Computed values

formula	space group	functional	cell volume per atom [Å3/atom]
YBi2ScO6	P1	r2SCAN meta-GGA	15
Ti2Co3Ir3	R-3m	r2SCAN meta-GGA	13
HgGa₂Po₄	I4̄2m	DFT (PBEsol)	34
TaWMo₂P₄	P3m1	r2SCAN meta-GGA	15
Ti₄N	Pm3̄m	HSE06 hybrid DFT	14
SrIrPdGa2	P4/nmm	PET-OMat-S (machine-learned potential)	20
HfTi₄MoN₆	C2/m	r²SCAN+D3(BJ)-ATM	10
AcLaS₄	Cm	r2SCAN meta-GGA	27